First-principles data

Compound  Symmetry  System  Theory  Remark  Net spin moment of the cell [μB]  Largest spin moment on one atom [μB]
beta-Ge$_{3}$N$_{4}$  P6$_{3}$/m  Ge$_{\mathrm{i}}^{×}$ center, simulation box of 28 atoms  r2SCAN  doubtful  0.389  0.145
trigonal W$_{2}$SSe$_{3}$  P$\bar{3}$m1  V$_{\mathrm{W}}^{×}$ center (next to 6 Se), simulation box of 36 atoms  r2SCAN  doubtful: the moment doesn't fit the electron count, so bands are partly filled on this k-mesh  0.800  0.088